Calculated properties

Task: estimate the DD-PBE0 on HSE06 geometries result for Cd on Ga's site next to interstitial Li in wurtzite GaN (P63mc) (charge +1, spin 1/2, about Cs symmetry, nucleus: N with 3 Ga at 1.94 to 1.95 Å and 1 Cd at 2.19 Å, with the most spin).
Answer: isotropic hyperfine parameter A_iso of ¹⁴N 14.0 MHz, ¹⁴N anisotropic hyperfine constant b (A∥ = a + 2b) 19.6 MHz, e²Qq/h (¹⁴N) 2.60 MHz and Voronoi spin population of the atom 0.400 electrons

Task: estimate the HSE result for the complex formed by Si replacing Al and a N-site vacancy in Al1 N1 (charge -1, spin 1/2, about Cs symmetry, nucleus: N with 1 Si at 1.87 Å and 3 Al at 1.90 to 1.93 Å, 4.13 Å from the atom with the most spin, mean of 2 alike).
Answer: isotropic hyperfine parameter A_iso of ¹⁴N 8.75 MHz, ¹⁴N anisotropic hyperfine constant b (A∥ = a + 2b) 0.79 MHz, e²Qq/h (¹⁴N) 1.00 MHz, quadrupole asymmetry parameter 0.15, Voronoi spin population of the atom 0.018 electrons and s-projected spin magnetization within the atom's PAW sphere 0.003 electrons

Q: What does PBEsol on HSE06 geometries give for the complex formed by C replacing N and Mg replacing B in B1 N1 (No. 216) (charge +1, spin 1/2, about C1 symmetry, nucleus: N with 4 B at 1.55 to 1.58 Å, 2.39 Å from the atom with the most spin) (remark: probably depends on the cell's size)?
A: The isotropic hyperfine parameter A_iso of ¹⁴N is 2.47 MHz, the ¹⁴N anisotropic hyperfine constant b (A∥ = a + 2b) is 2.67 MHz, the e²Qq/h (¹⁴N) is 0.30 MHz and the Voronoi spin population of the atom is 0.043 electrons.

Task: estimate the HSE result for Ag in an interstitial position in beta-Si3N4 (No. 176) (charge -2, spin 1/2, about Cs symmetry, nucleus: N with 3 Si at 1.67 to 1.74 Å, 3.98 Å from the atom with the most spin) (remark: this charge is never the stable one).
Answer: isotropic hyperfine parameter A_iso of ¹⁴N 6.63 MHz, ¹⁴N anisotropic hyperfine constant b (A∥ = a + 2b) 0.54 MHz, e²Qq/h (¹⁴N) -1.51 MHz, quadrupole asymmetry parameter 0.56, Voronoi spin population of the atom 0.010 electrons and s-projected spin magnetization within the atom's PAW sphere 0.002 electrons